Computed values

At the LC-ωPBE-D3(BJ)/SMD//B3LYP-D4 level, the breaking of the Sn-O bond in a cluster model of SnO2, Sn(OH)3-OSn(OH)3, on reaction with OH⁻ in the aqueous phase (hydrolytic pathway, 1 M etchant, 3 added explicit waters) (remark: this method missed its lab check; the change with temperature is unreliable; the metal has fewer neighbors than in many solids, so may react far more easily than its film; the metal may hold too few waters; ωB97M-V's barriers on metals are below measured ones; forms with a further bridge, which can be much lower, were left out) shows a log10 of the Eyring rate constant per bond (s⁻¹) at 80 °C and 1 M etchant of 6.2.
At the LAK on r2SCAN geometries level, Fd-3m Ge with [P_Ge] = 1.4×10²¹ cm⁻³ (3.12% of lattice sites) (periodic dopants in charge state q = 0, undoped lattice parameters from r2SCAN, w/o SOC, CB edge taken as Ec(L)) (remark: the same calculation in HSE06 missed its lab check) shows a Burstein–Moss shift of the undoped host at the same electron concentration in the rigid-band approximation of 0.486 eV, a rigid-band electron optical effective mass of the undoped host at equal carrier density of 0.215 m_e and an unscreened plasma energy of the undoped host in the rigid-band approximation at the same electron concentration of 2.96 eV.
At the PBEsol ΔSCF on r2SCAN+rVV10 geometries level, a C atom (bonded to 3 H and N; one of 2 alike) of gaseous (3-dimethylaminopropyl)dimethylindium (InMe2(dmp)) (free molecule) (remark: its lab check passed, but lacked some of these elements) shows a C 1s binding energy (referenced to the vacuum level, calibrated to one measured line) of 291.62 eV and a ΔBE(C 1s) vs. gas-phase CH4 (reference C bonded to 4 H) of 0.78 eV.
At the HSE06 ΔSCF on r2SCAN geometries level, Hf-site W adjacent to an O self-interstitial (W_Hf–O_i) in monoclinic HfO2 (space group P21/c, #14) (charge 0, atom: W with 8 O at 1.88 to 2.47 Å, part of the defect) (remark: such values missed their lab check, which had only other elements) shows a W 4f XPS chemical shift vs. W on the Hf site (q = +2) of -0.87 eV.
According to r2SCAN, an In atom (neighbours O at 2.06, 2.10, 2.11, 2.17 and 2.30 Å; nearest metal Ga at 2.92 Å; 4.73 Å from the defect) at an O vacancy (charge +1; the missing O was bonded to 2 In and 1 Ga; nearest metals Ga at 1.9 Å, In at 2.1 Å, In at 2.4 Å, Ga at 3.0 Å and Ga at 3.4 Å) in amorphous In-Ga oxide (In:Ga = 1:2) (remark: a learned potential made the glass; this form is never the stable one in HSE06) has a s-projected atomic spin population (PAW sphere) of 0.004 electrons, a np↑ − np↓ within the atomic PAW sphere of 0.003 electrons and a d contribution to the atomic spin moment inside the PAW sphere of 0.001 electrons.
According to a mean-field microkinetic model on optB88-vdW//rev-vdW-DF2 (worse than guessing on published processes), two-step thermal ALD of molybdenum on Mo(110) (bis(methylbenzene)molybdenum, then O2) (doses: 10 Pa for 2 s then 100 Pa for 10 s, with 5 s purges) (remark: this model missed its lab check; depends on steps whose barriers are unknown; the model has no sink for the precursor's carbon, so any that stays limits growth; no sign that the precursor is stable; saturation is unsure, as dense layers rebuild the surface) has an ALD window upper limit (scan range 50–400 °C) of 400 °C.
According to DLPNO-CCSD(T)/CBS//B3LYP-D4 plus ωB97M-V/SMD solvation, aqueous hydrolysis of the silicon–nitrogen bond by H2O in silicon nitride modeled as the Si(NH2)F2-NH2 cluster (associative reaction in pure water with 3 more waters included explicitly) (remark: this method missed its lab check) has a Gibbs free energy of the reactant complex relative to the separated reactants at 25 °C of 24.1 kJ mol⁻¹, a ΔG for forming the first intermediate, an adduct, from the separate reactants at 25 °C of 39.3 kJ mol⁻¹, a Gibbs energy ΔG of the 2nd intermediate (addition complex) relative to the infinitely separated reactants at 25 °C of 49.7 kJ mol⁻¹, a Gibbs energy of the third reaction intermediate (adduct) minus the summed Gibbs energies of the individual reactants at 25 °C of -29.0 kJ mol⁻¹, a relative Gibbs energy of TS4 (Si-N bond breaking, 25 °C, separated reactants set to zero) of -7.0 kJ mol⁻¹ and a Gibbs free energy change from the separated reactants to the product complex at 25 °C of -73.2 kJ mol⁻¹.
According to r2SCAN, a Zn atom (neighbours O at 1.94, 1.95, 2.05, 2.28 and 2.28 Å; nearest metal Zn at 2.76 Å; 4.37 Å from the defect) at an O vacancy (charge +1; the missing O was bonded to 2 Ga and 1 Zn; nearest metals Ga at 1.6 Å, Zn at 2.6 Å, Ga at 2.7 Å, Ga at 3.1 Å and Zn at 3.2 Å) in amorphous GaZnO_x (Ga/Zn = 1/1) (remark: not checked against measurements; a learned potential made the glass; the isotropic part lacks core polarization; this form is never the stable one in HSE06) has an A_iso(⁶⁷Zn) of 14.2 MHz, a ⁶⁷Zn hyperfine coupling Axx (smallest-magnitude principal value) of 13.4 MHz, a ⁶⁷Zn HFC tensor principal value of intermediate magnitude of 13.8 MHz and a ⁶⁷Zn hyperfine tensor eigenvalue of greatest magnitude of 15.5 MHz.
At the r2SCAN+rVV10 level, w-Al0.83Sc0.17N:Ga with Ga at 8.33% of cation sites (stress-free, single Al36Sc8Ga4N48 special quasirandom structure, collective polarization reversal through the hexagonal-BN-like intermediate) shows a volume per cation site (TS) of 20.89 Å³, a c/a ratio at the transition state of 1.287 and a calculated band gap Eg (at the transition state) of 2.65 eV.
At the rev-vdW-DF2//r2SCAN+rVV10 level, the etch step (*Si)Ge(OH)3 + HF(g) → *SiH + GeF(OH)3(g) (HF breaking the last Ge-Si back bond) on Si(111), with one H on each top Si atom (1.15 nm² cell) (remark: not checked against measurements) shows an energy of adsorption before reaction (negative = favourable) of -0.58 eV, a ΣE(isolated products) − ΣE(isolated reactants) of 0.09 eV, an energy of the adsorbed products relative to the separated reactants of -0.16 eV and an E_des of the gaseous product of 0.25 eV.
At the r2SCAN level, an O atom (bonded to 2 In and 1 Zn; to 2 In and 2 Zn without the defect; 3.81 Å from the defect) at an O vacancy (charge +2; the missing O was bonded to 3 In and 1 Zn; nearest metals Zn at 1.9 Å, In at 2.3 Å, In at 2.6 Å, In at 2.7 Å and In at 3.2 Å) in amorphous In-Zn oxide (In:Zn = 2:1) (remark: such values missed their lab check; a learned potential made the glass) shows a ¹⁷O quadrupolar coupling constant C_Q of 3.75 MHz and a quadrupole asymmetry parameter η of 0.52.
At the r2SCAN level, a substitutional fluorine impurity (F_O) in amorphous In-Ga-Zn-O of composition In:Ga:Zn = 2:1:3 (per-site values, averaged) (remark: a learned potential made the glass; not checked against measurements; the sites that gave a value needn't be typical) shows a ΔE for filling V_O with ½F2 (q = +2 → +1, EF = E_CBM, negative if favorable) of -4.33 eV.
At the HSE06 on r2SCAN geometries level, an O atom (bonded to 1 In and 2 Ga at 1.80 to 2.10 Å) in In-Ga-Zn oxide (amorphous, 1:2:1 metal atomic ratio) (sample 1, generated by quenching, no defect introduced) (remark: such values missed their lab check; a learned potential made the glass) shows a ¹⁷O quadrupolar coupling constant C_Q of 3.97 MHz.
At the r2SCAN+rVV10 level, acetone adsorbed on 4H-SiC(0001), with one OH on each top Si atom (non-dissociative adsorption, θ = 1.02 nm⁻²) (remark: an idealized termination) shows a shortest O-H···O hydrogen bond length, from surface H to acceptor O of 1.96 angstrom.
At the PBE0-D3(BJ)//ωB97X-D3(BJ) level, the electron-induced loss of a singly charged chlorine cation from gas-phase CClBr2 leaving neutral CBr2 and 2 free electrons (remark: not checked against measurements) shows a thermochemical threshold at 0 K of 16.14 eV.
At the LDA level, polar orthorhombic HfO2 with both Si substitution (6.25% of cation sites) and uncompensated O-site vacancies (3.12% of O sites) (fully relaxed, single Hf30Si2O62 SQS) (remark: not checked against measurements) shows a VRH bulk modulus of 228 GPa and a Hill average of the shear modulus, μH of 106 GPa.
According to r2SCAN+rVV10//rev-vdW-DF2, AlF2I(ads) → AlF2(ads) + I(ads) on Al-terminated γ-TiAl(110) (remark: this method puts whole depositions too far uphill; the slab's lower magnetic state isn't used) has an energy change of the surface reaction, each species adsorbed on its own of 0.34 eV.
According to LAK on r2SCAN geometries, a Ga atom (neighbours O at 1.87, 1.92, 1.98 and 2.00 Å; H at 1.68 Å; nearest metal Ga at 2.95 Å; 1.68 Å from the defect) at an O vacancy holding two H (charge 0; as two H on metals; the missing O was bonded to 1 In and 3 Ga; nearest metals Ga at 2.1 Å, Ga at 2.1 Å, In at 2.3 Å, Ga at 2.8 Å and In at 3.5 Å) in amorphous In-Ga oxide (In:Ga = 1:5) (remark: such values missed their lab check; a learned potential made the glass) has a nuclear quadrupole coupling constant C_Q of ⁷¹Ga of 13.6 MHz and a quadrupole asymmetry parameter η of 0.44.
At the DD-RSH-CAM level, an interstitial Ru atom (Ru_i) in wurtzite InN shows a dNN(Ru–N) at q = +4 of 1.85 angstrom, a dNN(Ru–N) at q = +3 of 1.85 angstrom and a dNN(Ru–N) at q = +2 of 2.29 angstrom.
At the rev-vdW-DF2 level, the dissociation of adsorbed CH3CO into adsorbed CH3C and O on Pt(111) (remark: not checked against measurements) shows an energy change of the surface reaction, each species adsorbed on its own of 0.32 eV.
At the r2SCAN+rVV10 level, an N atom (in C8H19MoN2O; bonded to C and Mo) of the adsorbed product of the step O-Mo(NtBu)2(NMe2)* + H2O → O-Mo(NtBu)2(OH)* + HNMe2 (earlier: Mo(NtBu)2(NMe2)2 binds at O-H and loses NMe2 as HNMe2) on hydroxylated α-cristobalite SiO2(101) (single silanols, 4.9 OH/nm²) (adsorbed at a surface density of 0.61 × 10¹⁴ per cm²) (remark: the product may have lower forms) shows a N–C bond length of 1.44 angstrom, a N–Mo bond length of 1.72 angstrom and a z − z(top heavy atom of the adsorbate-free surface) of 1.9 angstrom.
According to r2SCAN, an O atom (bonded to 2 In and 1 Zn; 2.62 Å from the defect) at an O vacancy (charge +2; the missing O was bonded to 1 In and 2 Ga; nearest metals In at 2.1 Å, Ga at 2.6 Å, Ga at 2.6 Å, In at 3.3 Å and Zn at 3.4 Å) in low-density a-InGaZnO4 (ρ = 5.53 g/cm³) (remark: not checked against measurements; a learned potential made the glass; without the cell's charged background, about 0.2 eV higher per unit of positive charge; with the core hole its sign may differ) has an O 1s binding energy shift in the initial-state approximation, relative to the O mean in the pristine film of 0.34 eV and an O 1s binding energy shift in the initial-state approximation, relative to the same atom without the defect of 0.41 eV.
At the scalar-relativistic r2SCAN level, an isolated pair of neutral Ne and Rh atoms (lowest electronic state found, classical scattering by the repulsive part of the potential, by centre-of-mass energy) (remark: not checked against measurements) shows a σm at 100 eV of 3.15 Å², a σm at 300 eV of 1.84 Å², a σm at 1000 eV of 0.926 Å² and a σm at 3000 eV of 0.436 Å².
At the r2SCAN level, In on Ti's site in tetragonal BaTiO3 (space group P4mm) (remark: the perfect host is probably unstable at 0 K; this charge state isn't settled) shows a dNN(In–O) at q = 0 of 2.11 angstrom and an In off-site displacement, q = 0 of 0.09 angstrom.
At the r2SCAN+rVV10 level, a shorted MIM capacitor with a wurtzite AlN(0001) dielectric and Pt(001) electrodes (8 cation planes thick, fcc Pt strained to fit the film, abrupt single-domain model, at the interface that the polarization points away from) (remark: not checked against measurements) shows a d(outermost film cations–first electrode plane) of 2.58 angstrom, a corrugation of the electrode plane nearest the film of 0.40 angstrom, a Bader charge per unit area of the electrode half nearer the interface of 1.23 e/nm², an avg. Bader charge, outermost film N of -1.95 e and a maximum height of the film's N atoms above its outermost cation plane of 0.56 angstrom.
At the HSE06 on r2SCAN+rVV10 geometries level, Mg-substituted ZnO in the layered hexagonal phase, kept flat, with Mg at 66.7% cation-site occupancy (εxx = εyy = +1% referred to the wurtzite phase's (0001) plane, one SQS realization, Mg32Zn16O48) (remark: this method missed its lab check) shows a calculated band gap Eg (counting any defect levels) of 4.25 eV.
According to rev-vdW-DF2//r2SCAN+rVV10, the reaction MoCl5 → MoCl4* + Cl* at a full inhibitor layer of acetic acid (bound by AcOH → C2H3O2* + ½ H2; 7.4 per nm²), less one molecule per cell, on bare W(110) (1.48 nm² cell) (remark: not checked against measurements; the adsorbed precursor is ionized, so this holds only at about one per cell; the inhibitors move aside, over an unknown barrier) has a transition-state energy relative to the adsorbed state of 1.38 eV.
At the CCSD(T)//PBE0-D3(BJ) level, the gas-phase reaction SnEt2 → SnHEt + C2H4 (remark: not checked against measurements; the saddle lies below the separated products) shows an enthalpy of activation at 298 K (one step) of 83.9 kJ mol⁻¹.
At the PBEsol level, tetragonal (P42/nmc) Hf0.5Zr0.5O2 with Sc on 6.25% of the cation sites, compensating vacancies on 1.56% of the O sites and uncompensated vacancies on 3.12% of the O sites (stress-free, one quasi-random Hf15Zr15Sc2O61 cell) (remark: not checked against measurements; the tetragonal cell is distorted, and is tetragonal only on average) shows a shortest axis of the pseudocubic unit cell of 5.059 angstrom, a median of the three pseudocubic lattice parameters of 5.060 angstrom and a long-axis lattice parameter of the pseudocubic cell of 5.141 angstrom.
According to ωB97M-V/C-PCM//B3LYP-D4 with no outer waters, the ligand exchange reaction [Fe(H2O)6]³⁺ + HS⁻ → [Fe(HS)(H2O)5]²⁺ + H2O in water (ligand, in any protonation state: sulfide) (remark: the same calculation in ωB97M-V/SMD missed its lab check) has a common logarithm of the equilibrium binding constant at 25 °C of 25.0.
According to HSE06, a B-site vacancy (V_B) in c-BN (charge 0, spin 3/2, about Td symmetry, nucleus: B with 4 N at 1.52 to 1.58 Å, 1.52 Å from the atom with the most spin, mean of 12 alike) (remark: in a test radical the isotropic part was over 25% off the all-electron value) has a smallest-magnitude ¹¹B A-tensor principal component of -3.70 MHz, a middle ¹¹B hyperfine tensor eigenvalue (ordered by magnitude) of -6.40 MHz, a largest-magnitude principal value of A(¹¹B) of -7.01 MHz and a part of the ¹¹B hyperfine constant a_iso due to core-electron spin polarization of 0.54 MHz.
At the binary-encounter-Bethe (BEB) theory on Hartree-Fock orbitals with an ωB97M-V threshold level, gaseous Mo(C6H6) (name: (benzene)molybdenum) (remark: not checked against measurements; Hartree-Fock's electronic state may differ from DFT's) shows a 50 eV total electron ionisation (EI) cross-section of 22.1 Å², a 70 eV total electron ionisation (EI) cross-section of 22.5 Å², a 100 eV total electron ionisation (EI) cross-section of 21.3 Å², a 200 eV total electron ionisation (EI) cross-section of 16.5 Å², a 500 eV total electron ionisation (EI) cross-section of 9.50 Å² and a 1000 eV total electron ionisation (EI) cross-section of 5.72 Å².